Task: estimate the DFT-PBEsol result for Ag/Al(111) (single adatom, B step, triangular microfacet) (remark: the same calculation in r2SCAN+rVV10 missed its lab check on barriers).
Answer: hopping barrier on the upper terrace 0.053 eV, hopping barrier along the step's foot 0.468 eV, barrier for descending the step by a hop, from its upper edge 0.244 eV, Ehrlich-Schwoebel barrier by a hop (descent saddle less terrace saddle) 0.159 eV, barrier for descending the step by exchange, from its upper edge 0.041 eV and Ehrlich-Schwoebel barrier by exchange (descent saddle less terrace saddle) -0.044 eV

Q: What does DFT-PBEsol give for a single Al adatom at a close-packed step of W(110) (remark: the same calculation in r2SCAN+rVV10 missed its lab check on barriers)?
A: The hopping barrier on the upper terrace is 0.578 eV, the hopping barrier along the step's foot is 0.514 eV, the barrier for descending the step by a hop, from its upper edge is 0.938 eV and the Ehrlich-Schwoebel barrier by a hop (descent saddle less terrace saddle) is 0.517 eV.

Task: estimate the RPBE result for a single Mn adatom at a square-microfacet (A-type) step on the Hf(0001) surface (remark: the same calculation in r2SCAN+rVV10 missed its lab check on barriers; functionals disagree on its spin; the slab's magnetism may be an artefact).
Answer: hopping barrier on the upper terrace 0.054 eV, barrier for descending the step by exchange, from its upper edge 0.868 eV and Ehrlich-Schwoebel barrier by exchange (descent saddle less terrace saddle) 0.832 eV